First-principles data

Task: estimate the r²SCAN+rVV10 result for the band of the bend of CH bonded to two C and Hf (mixed with the C-C stretch of CH bonded to two C and Hf; the 3rd highest in wavenumber of 6 such; 4 modes per cell) at the reacting site after the step O-H* + HfCp2Cl2 → O-Hf(C5H5)2Cl* + HCl on SiO2(101) (α-cristobalite, 4.9 single silanols/nm²) (1.6 nm² cell) (remark: such values missed their lab check in r2SCAN+rVV10; the product may have lower forms).
Answer: harmonic wavenumber (intensity-weighted mean) 1085 cm-1

Task: estimate the rev-vdW-DF2 result for the band of the N-H stretch of hydrogen-bonded NH bonded to two Si (one mode per cell) at the reacting site after the step N-H* + Si(nPr)(OMe)3 → N-Si(nPr)(OMe)2* + MeOH on (0001) face of beta-Si3N4 carrying 6.0 NH2 sites and 6.0 NH sites per nm² (1.5 nm² cell) (remark: such values missed their lab check in r2SCAN+rVV10; the product may have lower forms).
Answer: harmonic wavenumber 3163 cm-1

Q: What does r²SCAN+rVV10 give for the band of the antisymmetric Ge-H stretch of GeH3 bonded to Ge (one mode per cell) at the reacting site after the step Ge2H6(g) → GeH3* + GeH3* (at two bonded surface atoms (bare Si and bare Ge)) on (110)-oriented silicon with hydrogen surface termination outside the reaction site (1.3 nm² cell) (remark: the product may have lower forms)?
A: The harmonic wavenumber is 2132 cm-1, the anharmonic wavenumber (Morse estimate) is 2054 cm-1 and the harmonic wavenumber with D in place of H is 1520 cm-1.